Calculated properties

| crystal | space group | case | method | remark | result |
|---|---|---|---|---|---|
| Mn2TiO4 | Imma | - | HSE06, on the structure from r²SCAN+U, of the electrons alone, at long wavelengths | - | Δn 0.187; real part of the refractive index 2.175 |
| LaCo2Ge2 | I4/mmm, #139 | - | DFT-r2SCAN | - | net magnetic moment μ 0.00 μB/atom |
| PtTeBr2 | P-1 | (111) surface | r²SCAN+rVV10 | - | specific surface energy 0.27 J/m^2 |
| Y2Mo2Si2C | C2/m | - | DFT-r2SCAN | - | formation enthalpy -0.67 eV per atom |
| FeRhS4 | P2_1/c, #14 | - | DFT-r2SCAN | - | ρ 5.54 g cm⁻³; formation energy ΔEcp relative to the most competing phases 64 meV/atom; E_coh 4.13 eV per atom; total density of states (TDOS) at EF 0.46 per eV per atom |
| hexagonal YGaO3 | P63cm | - | an optimally tuned hybrid (PBE-based) | - | tuned amount of Fock exchange in the short range 25.2 %; spread Ω of the Wannier function used in the optimal tuning 1.01 Å² |
| Y2Rh3Ge | R-3m | - | G0W0 from r²SCAN | - | hot-electron lifetime at 2 eV (G0W0) 8.9 fs; electron IMFP at 2 eV (G0W0) 2.2 nm; electron IMFP at 5 eV (G0W0) 0.7 nm; G0W0 hole lifetime at 2 eV 5.6 fs; inelastic mean free path (IMFP) of 2 eV holes from G₀W₀ 1.8 nm |
| Cu2CdSiSe2S2 | C2, #5 | temperature: 600, carriers: holes, doping: 19 | DFT-r2SCAN | - | P-wave modulus (AMSET input) 112 GPa |
| D03 Ta3W | - | - | DFT-r2SCAN | - | G 74 GPa; tensile modulus 200 GPa |
| SrRhBi2(0 0 1) | Immm, #71 | - | r²SCAN+rVV10 | - | E_vac − EF 2.67 eV |
| Sc4InN3(10-10) | P6_3/mmc, #194 | - | DFT-r2SCAN | - | E_vac − EF 3.05 eV |
| fresnoite-type Ba2VSi2O8 | - | - | r²SCAN+U | the magnetic order is undecided | highest magnetic moment on any atom 0.72 μB; spontaneous magnetization 0.00 T; energy advantage of parallel spin alignment over the best alternative arrangement 0.0 meV per magnetic atom |